Cl2 adsorption on Si(100)-2×1 with a single H on each atom of every dimer, coverage 0.85 per nm², reacted: split into 2 × Cl (on Si), 1 Cl-Cl bond opened
functional: ωB97M-V//r²SCAN+rVV10
remark: not checked against measurements; other products may be lower
energy change on reactive adsorption of the gas-phase molecule (negative if exothermic): -3.75 eV

Si2Cl6 on bare tetragonal rutile SnO2(110), coverage 0.78 per nm², reacted: split into SiOCl3 (with O from the surface, unbound), SiCl2 (on O) and Cl (on Sn), 1 Si-Si and 1 Si-Cl bonds opened
functional: rev-vdW-DF2//r²SCAN+rVV10
remark: not checked against measurements; electrons probably enter the slab's conduction band, so it's sensitive to the cell and method; depends on the slab's thickness; other products may be lower
energy change on reactive adsorption of the gas-phase molecule (negative if exothermic): -5.17 eV

WF6 on alpha-cristobalite SiO2(101) bearing 4.9 surface Si-CH3 groups per nm², coverage 0.61 per nm², reacted: split into WCH3F5 (with CH3 from the surface, unbound) and F (on Si), 1 W-F bond opened
functional: RPBE-D3//r²SCAN+rVV10
remark: not checked against measurements; other products may be lower
energy change on reactive adsorption of the gas-phase molecule (negative if exothermic): -0.18 eV

SiH2I2 adsorbed at the fluorinated (10-10) face of wurtzite ZnO, 11.9 F per square nanometre, coverage 0.75 per nm², reacted: split into SiH2FI (with F from the surface, unbound) and I (on Zn), 1 I-Si bond opened
functional: HSE06-D3//r²SCAN+rVV10
remark: not checked against measurements; the surface is metastable, as it has a lower form; other products may be lower
energy change on reactive adsorption of the gas-phase molecule (negative if exothermic): -2.06 eV

Ga(iPr)3 adsorbed on bare Cu(111), coverage 0.67 per nm², reacted: split into GaC6H14 (on Cu) and C3H7 (on Cu), 1 Ga-C bond opened
functional: vdW-DF2
remark: the same calculation in r2SCAN+rVV10 missed its lab check; other products may be lower
energy change on reactive adsorption of the gas-phase molecule (negative if exothermic): -0.72 eV

adsorption system of PF5 on hydroxylated Al2O3(0001) (α phase), 15.3 bridging OH nm^-2, coverage 0.73 per nm², reacted: split into POHF4 (with OH from the surface, unbound) and F (on Al), 1 P-F bond opened
functional: rev-vdW-DF2//r²SCAN+rVV10
remark: not checked against measurements; other products may be lower
energy change on reactive adsorption of the gas-phase molecule (negative if exothermic): -1.66 eV

O2 on unpassivated NiSi(010) in Pnma notation (short axis = b), coverage 0.89 per nm², reacted: split into 2 × O (on Si), 1 O-O bond opened
functional: vdW-DF2
remark: not checked against measurements; the product may have another structure in this method; the thin slab distorts; the surface is metastable, as it has a lower form; other products may be lower
energy change on reactive adsorption of the gas-phase molecule (negative if exothermic): -7.59 eV

EtOH adsorbed on bare monoclinic HfO2(001), coverage 0.95 per nm², reacted: split into C2H5O (on Hf) and H (on O), 1 O-H bond opened
functional: HSE06-D3//r²SCAN+rVV10
remark: the surface is metastable, as it has a lower form; other products may be lower
energy change on reactive adsorption of the gas-phase molecule (negative if exothermic): -2.80 eV

SiMeCl3 adsorbed on Ir(111), with a quarter layer of O in fcc hollows (2×2), coverage 0.98 per nm², reacted: split into SiCH3Cl2 (on Ir and O) and Cl (on Ir), 1 Si-Cl bond opened
functional: r²SCAN+rVV10
remark: not checked against measurements; other products may be lower
energy change on reactive adsorption of the gas-phase molecule (negative if exothermic): -2.11 eV

CF2 adsorbed on W(110), with half a layer of O in threefold hollows (2×1), coverage 0.88 per nm², reacted: split into CF (on W) and F (on W), 1 C-F bond opened
functional: vdW-DF2
remark: not checked against measurements; other products may be lower
energy change on reactive adsorption of the gas-phase molecule (negative if exothermic): -3.24 eV

tricarbonyl(2,3-dimethylbutadiene)ruthenium adsorbed on bare Ru(0001), coverage 0.99 per nm², reacted: split into RuC8H10O2 (on Ru) and CO (on Ru), 3 Ru-C bonds opened and 1 Ru-O bond formed
functional: vdW-DF2
remark: the same calculation in r2SCAN+rVV10 missed its lab check; other products may be lower
energy change on reactive adsorption of the gas-phase molecule (negative if exothermic): -1.73 eV

BCl3 on clean GaN(10-10), coverage 1.01 per nm², reacted: split into BCl2 (on N) and Cl (on Ga), 1 B-Cl bond opened
functional: ωB97M-V//r²SCAN+rVV10
remark: not checked against measurements; other products may be lower
energy change on reactive adsorption of the gas-phase molecule (negative if exothermic): -3.43 eV

AlMe3 adsorbed on the bare (10-10) surface of AlN, coverage 1.08 per nm², reacted: split into AlC2H6 (on Al and N) and CH3 (on Al), 1 Al-C bond opened
functional: rev-vdW-DF2//r²SCAN+rVV10
remark: not checked against measurements; counts from the monomer, though the vapour can be largely dimers; other products may be lower
energy change on reactive adsorption of the gas-phase molecule (negative if exothermic): -3.17 eV

clean anatase TiO2(101) with adsorbed HBr, coverage 0.86 per nm², reacted: split into Br (on Ti) and H (on O), 1 Br-H bond opened
functional: RPBE-D3//r²SCAN+rVV10
remark: not checked against measurements; other products may be lower
energy change on reactive adsorption of the gas-phase molecule (negative if exothermic): -0.92 eV

AlCl3 on the clean bixbyite Y2O3(111) surface, coverage 0.52 per nm², reacted: split into AlCl2 (on O and Y) and Cl (on Y), 1 Al-Cl bond opened
functional: r²SCAN+rVV10
remark: not checked against measurements; counts from the monomer, though the vapour can be largely dimers; other products may be lower
energy change on reactive adsorption of the gas-phase molecule (negative if exothermic): -4.56 eV

Hf(NEtMe)4 adsorbed on TiN(111), with a full layer of O in the places of the next N, and H on one O in three, coverage 0.62 per nm², reacted: HfC12H35N4 (with H3 from the surface, on O)
functional: rev-vdW-DF2
remark: not checked against measurements; an idealized termination; other products may be lower
energy change on reactive adsorption of the gas-phase molecule (negative if exothermic): -2.71 eV

CH4 precursor or reactant on an unpassivated β-Si3N4(0001) surface, coverage 0.67 per nm², reacted: split into CH3 (on Si) and H (on N), 1 C-H bond opened
functional: ωB97M-V//r²SCAN+rVV10
remark: not checked against measurements; the surface is metastable, as it has a lower form; other products may be lower
energy change on reactive adsorption of the gas-phase molecule (negative if exothermic): -1.92 eV

acetic acid adsorbed on bare θ-TaN(0001), ending in Ta, coverage 1.12 per nm², reacted: split into C2H3O (on Ta), O (on Ta) and H (on Ta), 1 C-O and 1 O-H bonds opened
functional: vdW-DF2
remark: the same calculation in r2SCAN+rVV10 missed its lab check; the surface is metastable, as it has a lower form; other products may be lower
energy change on reactive adsorption of the gas-phase molecule (negative if exothermic): -6.17 eV

acetic acid adsorbed on Si0.5Ge0.5(100)-(2×1), with one H on each dimer atom, coverage 0.82 per nm², reacted: C2H5O2 (with H from the surface, on Si)
functional: rev-vdW-DF2//r²SCAN+rVV10
remark: not checked against measurements; one random arrangement of the alloy; other products may be lower
energy change on reactive adsorption of the gas-phase molecule (negative if exothermic): -1.00 eV

SiH2I2 on clean InP(110), coverage 0.68 per nm², reacted: split into SiH2I (on In and P) and I (on In), 1 I-Si bond opened
functional: ωB97M-V//r²SCAN+rVV10
remark: the same calculation in r2SCAN+rVV10 missed its lab check; other products may be lower
energy change on reactive adsorption of the gas-phase molecule (negative if exothermic): -2.14 eV

acetic acid adsorbed on bare β-Ga2O3(010), coverage 0.73 per nm², reacted: split into C2H3O2 (on Ga) and H (on O), 1 O-H bond opened
functional: r²SCAN+rVV10
remark: the surface is metastable, as it has a lower form; other products may be lower
energy change on reactive adsorption of the gas-phase molecule (negative if exothermic): -3.43 eV

SiH2I2 adsorbed on Ge(100)-(2×1), with one Cl on each dimer atom, coverage 0.78 per nm², reacted: split into SiH2ClI (with Cl from the surface, unbound) and I (on Ge), 1 I-Si bond opened
functional: HSE06-D3//r²SCAN+rVV10
remark: not checked against measurements; other products may be lower
energy change on reactive adsorption of the gas-phase molecule (negative if exothermic): -0.92 eV

F2 adsorbed on bare Ti(0001), coverage 0.84 per nm², reacted: split into 2 × F (on Ti), 1 F-F bond opened
functional: r²SCAN+rVV10
remark: this method missed its lab check; the slab's magnetism is unchecked; the slab's magnetism is probably much exaggerated
energy change on reactive adsorption of the gas-phase molecule (negative if exothermic): -11.49 eV

AlMe2Cl adsorbed on fluorinated rutile GeO2(110), with 5.6 terminal F and 5.6 bridging F per nm², coverage 0.93 per nm², reacted: AlC2H6FCl (with F from the surface, on F), 1 Al-C bond opened and 1 C-C bond formed
functional: r²SCAN+rVV10
remark: not checked against measurements; electrons probably enter the slab's conduction band, so it's sensitive to the cell and method; depends on the slab's thickness; counts from the monomer, though the vapour can be largely dimers; other products may be lower
energy change on reactive adsorption of the gas-phase molecule (negative if exothermic): -1.50 eV